triclinic C8H16Ag2N8Pt in P-1, #2 / r²SCAN+rVV10 / distance to the next valence band 1.47 eV
BaLaCuS3 in Pnma / DFT-r2SCAN / distance to the next valence band 0.00 eV
orthorhombic CoCuS4Zr in Imma, #74 / DFT-r2SCAN / distance to the next valence band 0.00 eV
orthorhombic BaSe4SnSr2 in Imma, #74 / r²SCAN+rVV10 / distance to the next valence band 0.10 eV
tetragonal AuLaOTe in P4/nmm, #129 / DFT-r2SCAN / distance to the next valence band 0.00 eV
C9H5ClN2OS in P-1 / r²SCAN+rVV10 / distance to the next valence band 0.09 eV
ZnSnTeO6 in P321 / DFT-r2SCAN / distance to the next valence band 0.00 eV
orthorhombic LiNaS4W in Cmcm, #63 / r²SCAN+rVV10 / distance to the next valence band 0.24 eV
rhombohedral MgPTe3 in R-3, #148 / r²SCAN+rVV10 / distance to the next valence band 0.06 eV
monoclinic BaBr5Cu in C2/c, #15 / r²SCAN+rVV10 / distance to the next valence band 0.20 eV
trigonal CsCu3O2 in P-3m1, #164 / DFT-r2SCAN / distance to the next valence band 0.00 eV
orthorhombic bismuth oxyfluoride in Pnma, #62 / DFT-r2SCAN / distance to the next valence band 0.00 eV
monoclinic Ag2CaF8Ti in P2/m, #10 / DFT-r2SCAN / distance to the next valence band 0.07 eV
Tl2GeBrCl3 in I4mm / r²SCAN+rVV10 / distance to the next valence band 2.46 eV
triclinic Ba3O9Sb2Sr in P-1, #2 / DFT-r2SCAN / distance to the next valence band 0.00 eV
TlZnInBr4 in P21/m / r²SCAN+rVV10 / distance to the next valence band 0.00 eV
orthorhombic BeHfRb2Se4 in Fddd, #70 / r²SCAN+rVV10 / distance to the next valence band 0.00 eV
triclinic C13H10F2N2O3 in P-1, #2 / r²SCAN+rVV10 / distance to the next valence band 0.00 eV
triclinic Mo2RuTe4 in P1, #1 / r²SCAN+rVV10 / distance to the next valence band 0.06 eV
monoclinic C2H16B9N in P21, #4 / r²SCAN+rVV10 / distance to the next valence band 0.00 eV
tetragonal Ag3S4Sb in I-42m, #121 / DFT-r2SCAN / distance to the next valence band 0.00 eV
monoclinic C6H2N3Cl3 in P21, #4 / r²SCAN+rVV10 / distance to the next valence band 0.00 eV
hexagonal MoSe16W7 in P-6m2, #187 / r²SCAN+rVV10 / distance to the next valence band 0.40 eV
Cs2Zr(AsO4)2 in P-3 / DFT-r2SCAN / distance to the next valence band 0.00 eV
monoclinic La4N2Te3 in C2/m, #12 / r²SCAN+rVV10 / distance to the next valence band 0.01 eV
Ca4Se3Cl2 in C2/m / r²SCAN+rVV10 / distance to the next valence band 0.00 eV
monoclinic F10I6Rb6Sn5 in C2/m, #12 / r²SCAN+rVV10 / distance to the next valence band 0.48 eV
rhombohedral F6PaTl in R-3m, #166 / DFT-r2SCAN / distance to the next valence band 1.56 eV
hexagonal LiNaO2 in P63/mmc, #194 / DFT-r2SCAN / distance to the next valence band 0.00 eV
MgCN2 in Pnma / DFT-r2SCAN / distance to the next valence band 0.00 eV
orthorhombic AgRb2Sb in Cmcm, #63 / r²SCAN+rVV10 / distance to the next valence band 0.08 eV
orthorhombic IO2PbSb in Cmcm, #63 / DFT-r2SCAN / distance to the next valence band 0.32 eV